DFT results

When the reaction O-SiH3* + H2O + H2O → O-SiH2(OH)* + H2 + H2O (co-reactant's ligand exchange; following O-H* + SiH3(NiPr2) → O-SiH3* + HNiPr2; the grafted Si is bonded to one O of the surface) on silanol-terminated SiO2(101) in the α-cristobalite structure, αOH = 4.9 OH/nm² (single silanols only) (lateral cell area of 1.63 nm²) is calculated with transition-state theory on ωB97M-V//r2SCAN+rVV10 with a CCSD(T) cluster correction (remark: r2SCAN+rVV10 missed its lab check on barriers; a higher saddle may lie on the way), the log10 k (s⁻¹) for barrier crossing from the adsorbed state, 100 °C is -8.2, the log10 k (s⁻¹) for barrier crossing from the adsorbed state, 200 °C is -4.1, the log10 k (s⁻¹) for barrier crossing from the adsorbed state, 300 °C is -1.5 and the log10 k (s⁻¹) for barrier crossing from the adsorbed state, 400 °C is 0.3.
When the reaction Si-H* + MoCl5 → Si-Cl* + MoHCl4 (ligand's swap with surface hydrogen) on Si(100)-(2×1), with one H on each dimer atom (1.18 nm² cell) is calculated with transition-state theory on r2SCAN+rVV10 (remark: not checked against measurements), the log10 k (s⁻¹) for barrier crossing from the adsorbed state, 300 °C is 6.1 and the log10 k (s⁻¹) for barrier crossing from the adsorbed state, 400 °C is 7.0.
When the reaction SiCl3* + H* → SiCl2* + HCl(g) (elimination from an adsorbed fragment; the group's Cl leaves with the other site's H, and its Si atom bonds to that site) at neighbouring atoms of two dimers in one row (Ge-SiCl3 and Ge-H) on otherwise H-terminated Si(001)-(2×1) (lateral cell area of 2.36 nm²) is calculated with transition-state theory on HSE06-D3(BJ)//r2SCAN+rVV10 (remark: not checked against measurements), the log10(k/s⁻¹) at 400 °C is -7.7, the log10(k/s⁻¹) at 600 °C is -2.7, the log10(k/s⁻¹) at 800 °C is 0.4 and the log10(k/s⁻¹) at 1000 °C is 2.5.
When the reaction N-H* + HfCl4 → N-HfCl3* + HCl (first ligand exchange) on β-phase Si3N4(10-10) with surface group densities of 4.5 nm⁻² (NH2) and 4.5 nm⁻² (NH) (lateral cell area of 1.32 nm²) is calculated with transition-state theory on rev-vdW-DF2//r2SCAN+rVV10 (remark: r2SCAN+rVV10 missed its lab check on barriers; the products lie above the transition state), the log10 k (s⁻¹) for barrier crossing from the adsorbed state, 100 °C is 6.7, the log10 k (s⁻¹) for barrier crossing from the adsorbed state, 200 °C is 7.9, the log10 k (s⁻¹) for barrier crossing from the adsorbed state, 300 °C is 8.7 and the log10 k (s⁻¹) for barrier crossing from the adsorbed state, 400 °C is 9.3.
When the reaction O-H* + O-Si(SiCl3)Cl2* → (O)2Si(SiCl3)Cl* + HCl (later ligand exchange; following O-H* + Si2Cl6 → O-Si(SiCl3)Cl2* + HCl; the grafted Si is bonded to one O of the surface; SiCl3 = trichlorosilyl) on amorphous InGaZnO4 with 6.9 OH/nm² (lateral cell area of 1.16 nm²) is calculated with transition-state theory on rev-vdW-DF2//r2SCAN+rVV10 (remark: r2SCAN+rVV10 missed its lab check on barriers; may be largely strain; one patch of a glass that a learned potential made), the log10(k/s⁻¹) at 100 °C is 7.5, the log10(k/s⁻¹) at 200 °C is 8.5, the log10(k/s⁻¹) at 300 °C is 9.2 and the log10(k/s⁻¹) at 400 °C is 9.7.
When the etch step *HfF5 + *O + HF(g) + H2O(g) → *HfF5-F + *O-H + H2O(g) (HF splitting its H-F bond over HfF5 and O, with H2O as the proton's relay) on amorphous HfO2 with 6.7 F per nm² (at a site where one Hf atom starts bonded to F at 1.89, F at 2.06, F at 2.09, F at 2.15, F at 2.16, O at 1.96 Å, 1.19 nm² cell) is calculated with transition-state theory on ωB97M-V//r2SCAN+rVV10 (remark: not checked against measurements; a barrierless path may exist; a higher saddle may lie on the way; a lower path may exist; one patch of a glass that a learned potential made; one site of one small amorphous model; the products lie above the transition state; the saddle may be that of another motion; the surface is metastable, as it has a lower form), the log10 k (k in s⁻¹) at 25 °C, starting from the adsorbed state is -0.2, the log10 k (k in s⁻¹) at 250 °C, starting from the adsorbed state is 5.8 and the log10 k (k in s⁻¹) at 600 °C, starting from the adsorbed state is 8.9.
When the reaction OH* + MeSO3H → O3SMe* + H2O (surface group's replacement) on bixbyite In2O3(111) ALD starting surface with 3.4 bridging hydroxyls (OH) per nm² (lateral cell area of 1.78 nm²) is calculated with transition-state theory on RPBE//r2SCAN+rVV10 (remark: not checked against measurements; a barrierless path may exist; a higher saddle may lie on the way; a lower path may exist; the product isn't quite the equation's; the products lie above the transition state; the saddle covers only a later part of the step), the log₁₀ of the first-order rate constant for crossing the barrier from the start of the path, in s⁻¹, at 100 °C is 11.8, the log₁₀ of the first-order rate constant for crossing the barrier from the start of the path, in s⁻¹, at 200 °C is 12.0 and the log₁₀ of the first-order rate constant for crossing the barrier from the start of the path, in s⁻¹, at 300 °C is 12.2.
When the reaction Sn (second layer) + Si (top layer) → Sn (top layer) + Si (second layer) (direct exchange between the top two layers; the two bonded atoms swap places directly, with no adatom or vacancy to help) on Cl-covered Si(001)-2×1, strained by −3.0% in its plane (2.22 nm² cell) is calculated with transition-state theory on HSE06-D3(BJ)//r2SCAN+rVV10 (remark: not checked against measurements), the log10(k/s⁻¹) at 400 °C is -5.4, the log10(k/s⁻¹) at 600 °C is -1.1, the log10(k/s⁻¹) at 800 °C is 1.7 and the log10(k/s⁻¹) at 1000 °C is 3.6.
When the reaction Mg (adatom) + Ga (top layer) → Mg (top layer) + Ga (adatom) (an adatom's exchange into the top layer) on clean GaN (10-10) (lateral cell area of 1.32 nm²) is calculated with transition-state theory on ωB97M-V//r2SCAN+rVV10 (remark: not checked against measurements), the log10(k/s⁻¹) at 700 °C is 9.3, the log10(k/s⁻¹) at 900 °C is 9.9 and the log10(k/s⁻¹) at 1100 °C is 10.3.
When the etch step (*Ge)(*GeH)GeF2 + HF(g) + H2O(g) → (*Ge)GeF3 + *GeH2 + H2O(g) (HF breaking the Ge-Ge chain bond, with H2O as the proton's relay; once the site has reacted with 1 HF) on H-Ge(110) surface with each top Ge atom singly terminated (1.36 nm² slab model) is calculated with transition-state theory on RPBE//r2SCAN+rVV10 (remark: r2SCAN+rVV10 missed its lab check on barriers), the log₁₀ of the surface reaction rate constant k (s⁻¹) from the adsorbed state at 25 °C is -18.8, the log₁₀ of the surface reaction rate constant k (s⁻¹) from the adsorbed state at 250 °C is -5.9 and the log₁₀ of the surface reaction rate constant k (s⁻¹) from the adsorbed state at 600 °C is 0.9.
When the reaction OMe* → H2C=O* + H* (ligand's decomposition on a metal; following MeOH → OMe* + H) on bare Ru(0001) (1.01 nm² cell) is calculated with transition-state theory on rev-vdW-DF2//r2SCAN+rVV10, the log10(k/s⁻¹) at 100 °C is 5.0, the log10(k/s⁻¹) at 200 °C is 6.6, the log10(k/s⁻¹) at 300 °C is 7.7 and the log10(k/s⁻¹) at 400 °C is 8.5.
We ran transition-state theory on HSE06-D3(BJ)//r2SCAN+rVV10 on the reaction PH2* → PH* + H* (decomposition of an adsorbed fragment; the group's H moves to a surface As atom that is three or more bonds from its site, and its P atom bonds to a surface Ga atom that is two bonds from its site) at a threefold atom at the trench's edge and the dimer atom that it bears (Ga-PH2 and As-H) on otherwise adsorbate-free β2(2×4) GaAs(001) (lateral cell area of 2.55 nm²) (remark: r2SCAN+rVV10 missed its lab check on barriers) and found that its log10(k/s⁻¹) at 400 °C is 4.6, its log10(k/s⁻¹) at 550 °C is 5.9 and its log10(k/s⁻¹) at 700 °C is 6.8.
We ran transition-state theory on RPBE//r2SCAN+rVV10 on the etch step *WOCl2 + *Cl → WOCl3(g) (the W is an adatom, and takes Cl from the terrace) on W(110) whose terrace holds 3.5 Cl atoms per nm² (A = 1.13 nm² per surface cell) (remark: not checked against measurements; a higher saddle may lie on the way; the products lie above the transition state) and found that its log10(k/s⁻¹) for barrier crossing at 25 °C is 1.0, its log10(k/s⁻¹) for barrier crossing at 250 °C is 5.8 and its log10(k/s⁻¹) for barrier crossing at 600 °C is 8.4.
When the reaction H* + H* → H2(g) (recombinative desorption) at the two atoms of one dimer (Ge-H and Ge-H) on otherwise clean Si0.75Ge0.25(001)(2×1) of an unrelaxed epilayer lattice-locked to silicon, −1.0% biaxial strain (lateral cell area of 2.36 nm²) is calculated with transition-state theory on RPBE//r2SCAN+rVV10 (remark: r2SCAN+rVV10 missed its lab check on barriers; a higher saddle may lie on the way; one random arrangement of the alloy; other bonds change too; the surface rearranged as it relaxed), the log10(k/s⁻¹) at 400 °C is 0.8, the log10(k/s⁻¹) at 600 °C is 3.8, the log10(k/s⁻¹) at 800 °C is 5.7 and the log10(k/s⁻¹) at 1000 °C is 6.9.
We ran transition-state theory on rev-vdW-DF2//r2SCAN+rVV10 on the etch step *ReCl2 + *Cl → ReCl3(g) (the Re is an adatom, and takes Cl from the terrace) on Re(0001) with 5.7 Cl per nm² on its terrace (1.05 nm² cell) (remark: not checked against measurements; the products lie above the transition state) and found that its log10(k/s⁻¹) for barrier crossing at 25 °C is -3.0, its log10(k/s⁻¹) for barrier crossing at 250 °C is 3.7 and its log10(k/s⁻¹) for barrier crossing at 600 °C is 7.3.
When the reaction H* + H* → H2(g) (recombinative desorption) at the two atoms of one dimer (Si-H and Si-H) on hydrogen-terminated Si(001)-2×1 surface with one gallium atom just beneath the reaction site (lateral cell area of 2.36 nm²) is calculated with transition-state theory on r2SCAN+rVV10 (remark: this method missed its lab check on barriers), the log10(k/s⁻¹) at 400 °C is -1.3, the log10(k/s⁻¹) at 600 °C is 2.0, the log10(k/s⁻¹) at 800 °C is 4.1 and the log10(k/s⁻¹) at 1000 °C is 5.6.